Compound & Case & Theory & Remark & Shortest bond length between an P atom of the adsorbate and an Ga atom of the surface [angstrom] & Largest adsorption-induced change in P-H bond length [angstrom] \\
\hline
PH$_3$ adsorbed on GaN(0001), Cl-terminated at θ = 3/4 with respect to top Ga & adsorbed as the whole molecule, 0.95 per square nanometre & r²SCAN+rVV10 & the slab has an unscreened polarization field; at best metastable, as a reacted form is lower in r2SCAN+rVV10; a bond of the surface opens & 2.44 & -0.024 \\